DFT results

formula, system, functional, remark, result
a-InGaZnO (In:Ga:Zn = 4:2:3), "Zn atom (bonded to 5 O; 2.59 Å from the defect) at an O vacancy with one H 3.5 Å away (charge -1; as H on metal; the missing O was bonded to 3 In and 1 Zn; the metals nearest to the vacant site are In at 1.9 Å, In at 2.2 Å, In at 2.2 Å, In at 2.4 Å and Zn at 2.9 Å)", HSE06 on r²SCAN geometries, "such values missed their lab check; a learned potential made the glass; it may ionize in a larger cell; metals trap two of the electrons, and in HSE06 such forms are almost never as stable as charge +1", C_Q(⁶⁷Zn) 14.2 MHz
non-crystalline In-Zn oxide of metal composition In:Zn = 2:1, "Zn atom (bonded to 4 O at 1.93 to 2.09 Å), non-defective cell, melt-quench realization 5", r²SCAN with semicore states, such values missed their lab check; a learned potential made the glass, C_Q(⁶⁷Zn) 30.3 MHz
a-InGaZnO (In:Ga:Zn = 5:1:6), "Zn atom (bonded to 5 O at 1.92 to 2.40 Å), non-defective cell, melt-quench realization 7", LAK on r²SCAN geometries, "such values missed their lab check; a learned potential made the glass; the sign means little, as η is near 1", C_Q(⁶⁷Zn) 11.6 MHz
non-crystalline Ga-Zn oxide of metal composition Ga:Zn = 1:1, "Zn atom (bonded to 4 O at 1.90 to 2.06 Å), non-defective cell, melt-quench realization 8", LAK on r²SCAN geometries, such values missed their lab check; a learned potential made the glass, C_Q(⁶⁷Zn) 25.3 MHz
amorphous In-Ga-Zn oxide (In:Ga:Zn = 1:1:4), "Zn atom (bonded to 4 O; 3.91 Å from the defect) at interstitial H (charge -1; as a hydroxyl; nearest metals Zn at 2.4 Å, Ga at 2.6 Å, Zn at 2.6 Å, Ga at 2.7 Å and Zn at 2.8 Å)", LAK on r²SCAN geometries, "such values missed their lab check; a learned potential made the glass; the structure isn't a minimum in HSE06; it may ionize in a larger cell; metals trap two of the electrons, and in HSE06 such forms are almost never as stable as charge +1; includes a lasting rearrangement of the glass", C_Q(⁶⁷Zn) 35.0 MHz
non-crystalline Ga-Zn oxide of metal composition Ga:Zn = 1:2, "Zn atom (with a share of the trapped electrons; neighbours O at 1.90, 1.99 and 2.29 Å; nearest metal Zn at 2.40 Å; 1.69 Å from the defect) at an O vacancy (charge 0; the missing O was bonded to 1 Ga and 3 Zn; nearest metals Zn at 1.7 Å, Zn at 1.8 Å, Zn at 1.9 Å, Ga at 3.0 Å and Zn at 3.2 Å)", r2SCAN, such values missed their lab check; a learned potential made the glass; includes a lasting rearrangement of the glass, C_Q(⁶⁷Zn) 30.1 MHz; quadrupolar asymmetry parameter η_Q 0.52
amorphous In-Ga-Zn oxide (In:Ga:Zn = 2:1:2), "Zn atom (bonded to 4 O; 3.84 Å from the defect) at an O vacancy (charge 0; the missing O was bonded to 3 In and 1 Zn; nearest metals In at 1.7 Å, Zn at 1.8 Å, In at 2.1 Å, In at 2.6 Å and Zn at 3.5 Å)", LAK on r²SCAN geometries, such values missed their lab check; a learned potential made the glass, C_Q(⁶⁷Zn) -24.5 MHz
amorphous In-Ga-Zn oxide (In:Ga:Zn = 1:3:6), "Zn atom (with a share of the trapped electrons; neighbours O at 1.94, 1.95 and 2.01 Å; nearest metal In at 2.56 Å; 3.58 Å from the defect) at interstitial H (charge -1; as a hydroxyl; nearest metals Zn at 2.3 Å, Zn at 2.4 Å, Ga at 2.6 Å, Zn at 2.6 Å and In at 3.0 Å)", HSE06 on r²SCAN geometries, "such values missed their lab check; a learned potential made the glass; metals trap two of the electrons, and in HSE06 such forms are almost never as stable as charge +1; includes a lasting rearrangement of the glass", C_Q(⁶⁷Zn) 14.0 MHz; quadrupolar asymmetry parameter η_Q 0.37